{"formula": "amorphous 3:2:1 indium-gallium-zinc oxide", "case": "In atom (bonded to 5 O; to 6 O without the defect; 3.85 Å from the defect) at interstitial H (charge +1; as a hydroxyl; nearest metals Ga at 2.3 Å, Zn at 2.5 Å, Ga at 2.7 Å, In at 2.7 Å and Ga at 3.0 Å)", "xc": "HSE06 on r2SCAN geometries", "remark": "such values missed their lab check, which had only other elements; a learned potential made the glass", "quadrupole coupling C_Q of ¹¹⁵In [MHz]": 150}